First-principles data

## FeNi2Pt6 (P42/mnm)
DFT (r2SCAN) results
electronic DOS at the Fermi energy: 0.60 per eV per atom

## CaScZn10 (Pmmm)
DFT (r2SCAN) results
Sc 3d orbital occupancy per atom: 2.3
band center ε_3d − EF of occupied Sc states: -1.56 eV
Zn 3d orbital occupancy per atom: 10
band center ε_3d − EF of occupied Zn states: -7.76 eV

## PdPt8B5 (palladium platinum boride) (C2/m, monoclinic)
DFT (r2SCAN) results
unscreened free-carrier plasma energy ħω_p: 3.78 eV
smallest principal value of unscreened ħω_p: 3.38 eV
lowest plasmon energy: 22.53 eV
solar absorptance of an opaque sample: 44 %
VLT (10 nm film): 28 %
bandwidth of hyperbolic dispersion: 0.00 eV

## intermetallic Ba2Pt3AgBi4 (P-4m2, tetragonal)
r2SCAN+rVV10 results
shortest Pt–Bi distance: 2.73 Å
shortest Ag–Bi distance: 2.85 Å
shortest Ba–Pt distance: 3.62 Å